First-principles data

DFT-r2SCAN predicts that K2(OH)Cl (P2_1/m) has an energy offset between the first and second valence bands of 0.00 eV. r2SCAN+rVV10 predicts that C6H9ClN4O5 (P-1) has an energy offset between the first and second valence bands of 0.66 eV. r2SCAN+rVV10 gives Na3Li3HgBr8 (R-3m) an energy offset between the first and second valence bands of 0.00 eV. DFT-r2SCAN predicts that Pb6B10O21 (P-1) has an energy offset between the first and second valence bands of 0.23 eV. r2SCAN+rVV10 gives Cs2SrPbBr6 (P4/mmm) an energy offset between the first and second valence bands of 1.22 eV. r2SCAN+rVV10 gives MgScInTe3 (Cmcm) an energy offset between the first and second valence bands of 0.06 eV. DFT-r2SCAN gives titanium(IV) oxide (C2/m) an energy offset between the first and second valence bands of 0.21 eV. r2SCAN+rVV10 gives BiInS2 (P3m1) an energy offset between the first and second valence bands of 1.26 eV. r2SCAN+rVV10 gives C7H7BrN2O (P-1) an energy offset between the first and second valence bands of 0.03 eV. r2SCAN+rVV10 gives Rb6Br5F (C2/m) an energy offset between the first and second valence bands of 0.00 eV. r2SCAN+rVV10 gives InSnBr2Cl (Imm2) an energy offset between the first and second valence bands of 1.53 eV. r2SCAN+rVV10 predicts that CsLuGeS3 (P21/m) has an energy offset between the first and second valence bands of 0.75 eV. DFT-r2SCAN gives Pr2SmN3 (P-3m1) an energy offset between the first and second valence bands of 0.00 eV. DFT-r2SCAN gives Na4Sn2Si3O12 (R-3c) an energy offset between the first and second valence bands of 0.07 eV. r2SCAN+rVV10 gives Sr4SeS3 (Pm-3m) an energy offset between the first and second valence bands of 0.00 eV. r2SCAN+rVV10 gives K6GaAs3 (P2_1/m) an energy offset between the first and second valence bands of 0.08 eV. DFT-r2SCAN gives SnIrS (P21/c) an energy offset between the first and second valence bands of 0.80 eV. DFT-r2SCAN predicts that Na2Mg2AsP (P4mm) has an energy offset between the first and second valence bands of 0.00 eV. r2SCAN+rVV10 gives CsKMgBr4 (P2_1/m) an energy offset between the first and second valence bands of 0.00 eV. DFT-r2SCAN predicts that YCuW2O8 (P-1) has an energy offset between the first and second valence bands of 0.58 eV. r2SCAN+rVV10 gives TlZnInBr4 (P2_1/m) an energy offset between the first and second valence bands of 0.00 eV. DFT-r2SCAN gives BaZn(TeO3)Cl2 (Pnma) an energy offset between the first and second valence bands of 0.00 eV. r2SCAN+rVV10 gives Rb3Au3Sb2 (R-3m) an energy offset between the first and second valence bands of 0.14 eV. r2SCAN+rVV10 gives SrAg2TeSe (P3m1) an energy offset between the first and second valence bands of 0.00 eV.